Calculated properties

Au4MnZr (P4/mmm, tetragonal) by DFT-r2SCAN → plasma frequency 4.33 eV, rms Fermi velocity 5.77 ×10⁵ m/s, resistivity times mean free path 16.3 ×10⁻¹⁶ Ω m², lowest plasma frequency 4.20 eV, highest plasma frequency 4.40 eV, resistivity times mean free path along best axis 15.5 ×10⁻¹⁶ Ω m²
Sc3PbB (Pm-3m) by DFT-r2SCAN → plasma frequency 1.34 eV, rms Fermi velocity 2.43 ×10⁵ m/s, resistivity times mean free path 71.5 ×10⁻¹⁶ Ω m²
Sc2Pt3Al9 (C2/c) by DFT-r2SCAN → plasma frequency 1.52 eV, rms Fermi velocity 2.38 ×10⁵ m/s, resistivity times mean free path 56.4 ×10⁻¹⁶ Ω m², lowest plasma frequency 1.37 eV, highest plasma frequency 1.70 eV, resistivity times mean free path along best axis 43.3 ×10⁻¹⁶ Ω m²
Fe9V2La (R-3m, rhombohedral) by DFT-r2SCAN → plasma frequency 2.73 eV, rms Fermi velocity 2.25 ×10⁵ m/s, resistivity times mean free path 20.7 ×10⁻¹⁶ Ω m², lowest plasma frequency 2.70 eV, highest plasma frequency 2.80 eV, resistivity times mean free path along best axis 18.8 ×10⁻¹⁶ Ω m²